DFT results

Calculations on NaTi2Cl6 (P-31m) with DFT (PBEsol) (remark: doubtful: it relaxed to a cell whose proportions differ from the given one's by over 8%) yield an elastic stiffness constant C44 of 9.91 GPa, a maximum spin magnetic moment on a single atom of 1.148 μB, a νH of 0.288, a longitudinal sound speed in the polycrystalline material of 3.981 km s⁻¹, a S-wave velocity of the polycrystalline material of 2.173 km s⁻¹ and a Debye temperature (elastic) of 254.1 K.
With hybrid DFT (HSE06), we obtain for B1 CdO a calculated smallest direct gap of 2.161 eV and an energy relative to wurtzite of -18.98 meV per atom. Experiment gives it a smallest direct gap of 2.3 eV (rock salt).
Calculations on PdF3 (R-3c) (+3.6% biaxial strain in the (10-10) plane) with DFT (PBEsol) yield a density of states N(E) averaged over approximately EF ± 0.2 eV of 0.695 states/eV per atom, a strain energy per atom of 6.662 meV per atom and a mean in-plane stress σ∥ (positive = tensile) of 2.769 GPa.
Calculations on Pb3O4 (No. 55) with hybrid DFT (HSE06) yield a calculated smallest direct gap of 2.596 eV and a median energy of optical transitions of 6.639 eV.